Calculated properties

We ran B2GP-PLYP-D3(BJ)//ωB97X-D3(BJ) on electron attachment to an isolated Si(CF$_{3}$)Cl molecule with dissociation into neutral SiCl and the CF$_{3}$⁻ anion (remark: not checked against measurements) and found that its thermodynamic threshold energy at 0 K is 1.18 eV.

We ran PBE0-D3(BJ)//ωB97X-D3(BJ) on Cl⁻ production by DEA to gas-phase InCl(OH) with In(OH) as the neutral fragment (remark: not checked against measurements) and found that its thermodynamic threshold energy at 0 K is -1.44 eV.

When dissociative electron attachment to gas-phase CF$_{3}$CHFCHF$_{2}$ producing CF$_{3}$CHF⁻ and CHF$_{2}$ (parent molecule: 1,1,1,2,3,3-hexafluoropropane) is calculated with B2GP-PLYP-D3(BJ)//ωB97X-D3(BJ) (remark: not checked against measurements), the thermodynamic threshold energy at 0 K is 2.37 eV.

When the gas-phase dissociative ionization e⁻ + GaH2Et → GaHEt + H⁺ + 2 e⁻ is calculated with CCSD(T)//ωB97X-D3(BJ) (remark: not checked against measurements), the thermodynamic threshold energy at 0 K is 17.03 eV.

When gas-phase RuCl(CO)$_{3}$⁺ production via e⁻ + RuCl(CO)$_{4}$ → RuCl(CO)$_{3}$⁺ + CO + 2e⁻ is calculated with PBE0-D3(BJ)//ωB97X-D3(BJ) (remark: not checked against measurements), the thermodynamic threshold energy at 0 K is 9.17 eV.

We ran r2SCAN-D4//ωB97X-D3(BJ) on H⁻ production by DEA to gas-phase SnH$_{2}$Cl$_{2}$ with SnHCl$_{2}$ as the neutral fragment (remark: not checked against measurements) and found that its thermodynamic threshold energy at 0 K is 2.20 eV.

We ran B2GP-PLYP-D3(BJ)//ωB97X-D3(BJ) on H⁻ production by DEA to gas-phase CF$_{3}$COOH with CF$_{3}$CO$_{2}$ as the neutral fragment (parent molecule: trifluoroacetic acid) (remark: not checked against measurements) and found that its thermodynamic threshold energy at 0 K is 4.17 eV.

We ran B2GP-PLYP-D3(BJ)//ωB97X-D3(BJ) on the gas-phase dissociative ionization e⁻ + NEtMe → MeN=CH2⁺ + CH3 + 2 e⁻ (parent molecule: ethylmethylaminyl radical) (remark: not checked against measurements) and found that its thermodynamic threshold energy at 0 K is 9.94 eV.